Computed values

breaking of the Ge-Si bond in a cluster model of SiGe, Ge(SiH₃)(OH)₂-SiH₃, on reaction with F⁻ in the aqueous phase, 4 further explicit waters, etchant at 1 mol/L, associative path by ωB97M-V/C-PCM//B3LYP-D4 (remark: this method missed its lab check) → Gibbs energy of the reactant complex relative to the separated reactants (25 °C) 12.9 kJ/mol, Gibbs energy of the first transition state relative to the separated reactants (Ge-F forms, 25 °C) 31.8 kJ/mol, Gibbs energy of the first intermediate relative to the separated reactants (adduct, 25 °C) 20.8 kJ/mol, Gibbs energy of the second transition state relative to the separated reactants (Ge-Si breaks, 25 °C) 107.4 kJ/mol, Gibbs energy of the second intermediate relative to the separated reactants (with the bond broken and a new group on the center, 25 °C) 104.8 kJ/mol, Gibbs energy of the third transition state relative to the separated reactants (2 H transfers, 25 °C) 120.0 kJ/mol
substitutional F at the O site in a-InGaZnO with In:Ga:Zn = 3:2:1, at an O site originally bonded to Ga at 1.82 Å, Zn at 1.88 Å, In at 2.14 Å, Fermi level at the conduction band minimum, against ½F2 and ½O2 by HSE06 (remark: a learned potential made the glass; not checked against measurements; one site in one model) → formation energy (charge +1) -0.95 eV, formation energy (charge -1) 0.79 eV
gas-phase ion-pair formation e⁻ + Mo(CO)(PMe3) → Mo(PMe3)⁻ + CO⁺ + e⁻ by ωB97M-V//ωB97X-D3(BJ) (remark: not checked against measurements) → thermochemical threshold energy at 0 K 15.42 eV
the gas-phase dissociative ionization e⁻ + ZrOF2 → ZrOF⁺ + F + 2 e⁻ by ωB97M-V//ωB97X-D3(BJ) (remark: not checked against measurements) → thermochemical threshold energy at 0 K 13.67 eV
O_i in amorphous InGaZnO₄ with a low mass density of 5.24 g/cm³, at a site where it rests at charge 0 as a peroxide ion, with O bonded to Ga at 1.89 Å, Zn at 2.11 Å, and O bonded to Ga at 1.93 Å, Zn at 2.18 Å, Fermi level at the conduction band minimum, against ½O2 by HISS (remark: a learned potential made the glass; not checked against measurements, and a related check on crystals missed; one site in one model) → formation energy (charge 0) 0.59 eV, formation energy (charge -2) -2.36 eV
Al vacancy on Al-terminated D023 Al3Zr(110), ideal cut, lowest-energy termination by PBEsol + transition-state theory with r²SCAN vibrations (remark: the same calculation in r2SCAN missed its lab check on pure metals' adatoms) → log10 of the defect's own diffusion coefficient in cm²/s at 300 °C (across [-110]) -13.2, log10 of the surface mass-transport diffusivity δD in cm³/s at 100 °C (across [-110], stoichiometric crystal) -37.1, log10 of the surface mass-transport diffusivity δD in cm³/s at 300 °C (across [-110], stoichiometric crystal) -27.4, log10 of the surface mass-transport diffusivity δD in cm³/s at 400 °C (across [-110], stoichiometric crystal) -24.7
antipolar Pbca phase of ZrO₂ with 6.25% cation-site Ga and 3.12% anion-site F substitution, stress-free, one quasi-random Zr30Ga2O62F2 cell by HSE06 on r²SCAN+rVV10 geometries (remark: not checked against measurements) → energy relative to the polar Pca21 phase 12.0 meV per formula unit
gas-phase ion-pair formation e⁻ + SbMe2(NCO) → SbMe2⁺ + NCO⁻ + e⁻ by r²SCAN-D4//ωB97X-D3(BJ) (remark: not checked against measurements) → thermochemical threshold energy at 0 K 7.66 eV
XeF2 adsorbed on α-cristobalite SiO2(101) with 4.9 single silanols per nm², coverage 0.61 per nm², intact by HSE06-D3//r²SCAN+rVV10 (remark: the same calculation in r2SCAN+rVV10 missed its lab check; at best metastable, as a reacted form is lower in r2SCAN+rVV10) → adsorption energy (negative if bound) -0.61 eV
HfO₂ (polar orthorhombic Pca2₁) doped with Al on 6.25% of the cation sublattice and charge-balanced by vacancies on 1.56% of O sites, (001) film at -3% biaxial strain, one quasi-random Hf30Al2O63 cell, single domain, axis 1 the long one and 3 along the polarization as counted from fluorite by PBEsol (remark: not checked against measurements) → piezoelectric constant d33,f of a clamped film (along its normal) 0.11 pm/V
gaseous SiCpCl, name: chloro(cyclopentadienyl)silicon by ωB97M-V//ωB97X-D3(BJ) → Si 3p share of the extra electron's orbital in the rearranged anion 86 %, Cl 3p share of the extra electron's orbital in the rearranged anion 6 %, C 2p share of the extra electron's orbital in the rearranged anion 5 %, root-mean-square radius of the extra electron's orbital in the rearranged anion 2.0 Å
HfO₂:(La,W) in the polar Pca2₁ phase, on 12.5% and 6.25% of cation sites respectively, stress-free, one quasi-random Hf26La4W2O64 cell, single domain, axis 1 the long one and 3 along the polarization as counted from fluorite by r²SCAN+rVV10 → clamped-ion piezoelectric constant e33 0.57 C/m², internal-strain part of the piezoelectric constant e33 -2.37 C/m², clamped-ion elastic constant C33 429 GPa